PBEsol gives ZrSnO₄ (zirconium tin oxide) (Pc) (remark: doubtful) a mean distance from the Sn site to its 7 nearest neighbours of 2.214 Å.